We ran DFT (PBEsol) on trigonal barium yttrium sulfide (Ba<sub>2</sub>YS<sub>3</sub>) (space group P-3m1) and found that its basal-plane ρλ is 23.43 10⁻¹⁶ Ω m², its ρ<sub>0λ</sub> along c is 80.45 10⁻¹⁶ Ω m², its ν<sub>VRH</sub> is 0.261, its aggregate compressional wave velocity V<sub>P</sub> is 4.791 km/s, its polycrystalline shear wave velocity is 2.726 km/s and its Θ<sub>D</sub> (elastic) is 301.1 K. We ran DFT (PBEsol) on tetragonal magnesium yttrium lutetium oxide (MgYLu<sub>2</sub>O) (space group P4/mmm) and found that its basal-plane ρλ is 21.52 10⁻¹⁶ Ω m², its ρ<sub>0λ</sub> along c is 20.08 10⁻¹⁶ Ω m², its ν<sub>VRH</sub> is 0.222, its aggregate compressional wave velocity V<sub>P</sub> is 4.425 km/s, its polycrystalline shear wave velocity is 2.645 km/s and its Θ<sub>D</sub> (elastic) is 317.5 K. We ran DFT (r2SCAN) on tetragonal Ni<sub>2</sub>CuGa intermetallic (space group I-4m2) and found that its basal-plane ρλ is 10.76 10⁻¹⁶ Ω m² and its ρ<sub>0λ</sub> along c is 5.977 10⁻¹⁶ Ω m². When trigonal MgScCu<sub>2</sub>Ga<sub>2</sub> intermetallic (space group P-3m1) is calculated with DFT (PBEsol), the basal-plane ρλ is 13.07 10⁻¹⁶ Ω m², the ρ<sub>0λ</sub> along c is 8.260 10⁻¹⁶ Ω m², the ν<sub>VRH</sub> is 0.247, the aggregate compressional wave velocity V<sub>P</sub> is 5.097 km/s, the polycrystalline shear wave velocity is 2.953 km/s and the Θ<sub>D</sub> (elastic) is 389.6 K. We ran DFT (PBEsol) on tetragonal In<sub>2</sub>ZrTi intermetallic (space group P4mm) and found that its basal-plane ρλ is 11.13 10⁻¹⁶ Ω m² and its ρ<sub>0λ</sub> along c is 19.97 10⁻¹⁶ Ω m². When tetragonal yttrium hafnium carbide (Y<sub>2</sub>HfC<sub>3</sub>) (space group I4/mmm) is calculated with DFT (PBEsol), the basal-plane ρλ is 7.887 10⁻¹⁶ Ω m², the ρ<sub>0λ</sub> along c is 9.172 10⁻¹⁶ Ω m², the ν<sub>VRH</sub> is 0.258, the aggregate compressional wave velocity V<sub>P</sub> is 6.096 km/s, the polycrystalline shear wave velocity is 3.482 km/s and the Θ<sub>D</sub> (elastic) is 472.5 K. We ran DFT (r2SCAN) on LaPdCuGa (space group R3m) and found that its basal-plane ρλ is 9.826 10⁻¹⁶ Ω m² and its ρ<sub>0λ</sub> along c is 35.26 10⁻¹⁶ Ω m². When rock salt ZrN ((111) plane strained biaxially by +3%) is calculated with r²SCAN+D3(BJ), the basal-plane ρλ is 7.106 10⁻¹⁶ Ω m², the ρ<sub>0λ</sub> along c is 6.972 10⁻¹⁶ Ω m², the ΔE vs. the undeformed cell is 28.80 meV/atom and the mean in-plane stress σ<sub>∥</sub> (positive = tensile) is 12.94 GPa. We ran DFT (PBEsol) on rhombohedral IrCu<sub>5</sub> intermetallic (space group R32) and found that its basal-plane ρλ is 12.36 10⁻¹⁶ Ω m², its ρ<sub>0λ</sub> along c is 15.49 10⁻¹⁶ Ω m², its ν<sub>VRH</sub> is 0.359, its aggregate compressional wave velocity V<sub>P</sub> is 4.853 km/s, its polycrystalline shear wave velocity is 2.275 km/s and its Θ<sub>D</sub> (elastic) is 333.7 K. We ran DFT (PBEsol) on TiHf2CN2 (space group I4mm) and found that its basal-plane ρλ is 8.630 10⁻¹⁶ Ω m², its ρ<sub>0λ</sub> along c is 12.77 10⁻¹⁶ Ω m², its ν<sub>VRH</sub> is 0.213, its aggregate compressional wave velocity V<sub>P</sub> is 6.859 km/s, its polycrystalline shear wave velocity is 4.141 km/s and its Θ<sub>D</sub> (elastic) is 611.5 K. We ran DFT (r2SCAN) on rhombohedral Sc<sub>2</sub>NS (space group R-3m) and found that its basal-plane ρλ is 12.19 10⁻¹⁶ Ω m² and its ρ<sub>0λ</sub> along c is 22.97 10⁻¹⁶ Ω m². We ran DFT (r2SCAN) on rhombohedral HfTiNS (space group R3m) and found that its basal-plane ρλ is 10.13 10⁻¹⁶ Ω m² and its ρ<sub>0λ</sub> along c is 8.535 10⁻¹⁶ Ω m².